{"compound": "K2CaC2O6", "space_group": "R-3m", "system": "-1% biaxial strain in the (0001) plane", "method": "SCAN", "E_strain [meV per atom]": 1.331, "average of the two in-plane principal stresses (tension taken as positive) [GPa]": -1.447}
{"compound": "trigonal In2Ga3AlSb6", "space_group": "P3m1", "method": "SevenNet-0+D3(BJ) (machine-learned potential)", "elastic constant C44 [GPa]": 13.28, "Poisson's ratio (Voigt–Reuss–Hill average)": 0.359, "empirical-model Hv [GPa]": 2.109, "aggregate compressional wave velocity V_P [km s⁻¹]": 3.445, "transverse wave speed c_T in a polycrystalline solid [km s⁻¹]": 1.613, "Debye temperature from elastic wave velocities [K]": 172.4}
{"compound": "tetragonal Ta2Si", "space_group": "I4/mcm", "system": "(100) biaxial strain, ε = +1%", "method": "DFT (LDA)", "atomic volume [A^3/atom]": 15.7}
{"compound": "2H-GaP", "method": "DFT-r2SCAN", "softest optical mode frequency at q = 0 (negative if unstable) [cm^-1]": 81.72, "mean electronic dielectric constant ε_∞": 9.188, "expt.": "GaP (zincblende, F-43m): electronic permittivity 9.11 (300 K, derived from refractive index data)"}
{"compound": "orthorhombic SnSi4CGe4", "space_group": "Imm2", "method": "DFT-r2SCAN", "formation energy per atom [eV per atom]": 0.24}
{"compound": "tetragonal TiIrAl2", "space_group": "I4/mmm", "method": "DFT (LDA)", "electronic density of states near the Fermi level (within about 0.2 eV) [states/eV per atom]": 0.911, "mean Fermi speed [10⁵ m/s]": 2.530, "near-E_F spin polarization [%]": 70.45, "largest on-site spin moment [μB]": 1.019}
{"compound": "tetragonal ZrAl", "space_group": "P4/mmm", "method": "SevenNet-l3i5 (machine-learned potential)", "remark": "without LO-TO splitting", "ω_max(Γ) [cm^-1]": 281}
{"compound": "Tl2LiInCl6", "space_group": "P-3m1", "system": "+2% uniaxial strain along [0001]", "method": "DFT-PBE", "theoretical E_g^dir [eV]": 3.588}
{"compound": "orthorhombic MnCoPdNi", "space_group": "Pmmm", "method": "DFT (LDA)", "magnetization M [μB per atom]": 1.29}
{"compound": "Zn2BVAs4", "space_group": "I-4", "method": "DFT-PBEsol", "formation energy per atom [eV per atom]": 0.09}
{"compound": "tetragonal HfSnSi2O8", "space_group": "I-4m2", "system": "(001) biaxial strain, ε = -0.5%", "method": "DFT (LDA)", "theoretical band gap E_g [eV]": 2.82}
{"compound": "tetragonal Pb5SSe4", "space_group": "I4/mmm", "system": "(110) biaxial strain, ε = -1.5%", "method": "DFT-PBE", "theoretical band gap E_g [eV]": 0.23}